Within PBEsol, Sc₂PBi in R-3m is found to have a calculated E_gap of 0.0 eV.
Ga2AlInAs2Sb2 in Pm (1 + 1 superlattice) was studied in HSE06@PBE, where its calculated E_gap equals 0.8 eV.
BaSrHf₂O₆ in Fm-3m was studied in HSE06@PBE, where its calculated E_gap equals 5.5 eV.
L12 Ni₃Fe was studied in SCAN, where its calculated E_gap equals 0.0 eV.